α-PbO2-type TiO2 with 1 Sc for Ti and 1 P for Ti in 8 formula units, lowest arrangement found, stress-free by HSE06 on r2SCAN+rVV10 geometries (remark: the same calculation in r2SCAN+rVV10 missed its lab check; the α-PbO2-type cell is partly reconstructed; these methods wrongly put other TiO2 phases below rutile; the α-PbO2-type cell's phonons weren't tested) -> relative energy (rutile = 0) -56.1 meV per formula unit
(Mg, F) co-doped anatase TiO2 (1 Mg_Ti + 2 F_O in 8 f.u.), most favorable arrangement found, no external stress by r2SCAN+rVV10 (remark: this method missed its lab check; these methods wrongly put other TiO2 phases below rutile) -> relative energy (rutile = 0) 55.8 meV per formula unit
α-PbO2-like TiO2 with 2 Ti → Ga and 1 O vacancy per 16-formula-unit cell, most favorable arrangement found, no external stress by GGA-PBEsol (remark: the same calculation in r2SCAN+rVV10 missed its lab check; these methods wrongly put other TiO2 phases below rutile; the α-PbO2-type cell's phonons weren't tested) -> relative energy (rutile = 0) 12.7 meV per formula unit
anatase-phase TiO2 in which zirconium replaces 1 of the titanium atoms in 8 formula units, zero applied stress by GGA-PBEsol (remark: the same calculation in r2SCAN+rVV10 missed its lab check; these methods wrongly put other TiO2 phases below rutile) -> relative energy (rutile = 0) -65.7 meV per formula unit